Computed values

Q: What does r2SCAN shifted to the HSE06 gap give for O$_9$Ra$_2$SrTi$_3$ (Cmm2)?
A: The n$_a$(589 nm) is 2.31, the index of refraction along b at a wavelength of 589 nm is 2.30 and the n$_c$(589 nm) is 2.22.

Q: What does r2SCAN shifted to the HSE06 gap + SOC give for BiO$_6$Y$_3$ (Cmc2$_1$)?
A: The n$_a$(589 nm) is 2.26, the index of refraction along b at a wavelength of 589 nm is 2.35 and the n$_c$(589 nm) is 2.37.